First-principles data

[PBEsol (partly with r2SCAN force constants) + T-matrix and Boltzmann transport] diamond cubic Si (Fd-3m), Ru on Si's site, neutral, 1e20 defects/cm³ (remark: the same calculation in r2SCAN missed its lab check; from a small supercell, whose images affect the defect strongly): lattice thermal conductivity suppression (1 − κL/κL,0) at 300 K = 49 %, excess thermal resistivity at 300 K = 7.4 m K/kW
[PBEsol ΔSCF on r2SCAN+rVV10 geometries] clean c-TaN(100) with a distorted structure, surface Ta atom (bonded to 5 N, and to C of the adsorbate; 0.6 Å below the adsorbate-free surface's top heavy atom) beside reacted hexafluorobutadiene (split into C4F2 (on N and Ta) and 4 × F (on Ta)), areal coverage of 0.65 per square nanometer (remark: its lab check passed, but had no case like this; the thin slab distorts; the surface is metastable, as it has a lower form; the slab is probably too thin, so it may be 0.4 eV off; other products may be lower): Ta 4f7/2 BE shift from the substrate signal = -0.14 eV
[r2SCAN+rVV10] β-Si3N4(0001) precovered with 6.0 F nm⁻² and 6.0 NH nm⁻², with a further 5.3 HF nm⁻² adsorbed, 1.50 nm² surface cell (remark: a rebuilt layer, which a real surface needn't reach; from a provisional projection): ICOHP(H-N), mean for added H bonded to 1 N = -8.59 eV, mean ICOBI per H–N bond, added H with 1 N neighbours = 0.80
[r2SCAN+rVV10] a shorted capacitor of wurtzite Al0.67Sc0.33N (0001) between Ti-ended TiN(111) electrodes, 10 cation planes thick, ordered alloy with zigzag chains of the rarer cation, rock-salt TiN strained to fit the film, abrupt single-domain model (remark: this method missed its lab check; the electrode is strained by up to 5.6%; includes any change in the interface's bonding): change in the interfacial barrier EC − EF on ferroelectric switching (P away from minus toward the electrode) = -1.09 eV, thick-film-scaled ΔΦB for electrons (P away from electrode − P toward electrode) = -1.02 eV, effective screening length of the metal–ferroelectric interface = -0.042 Å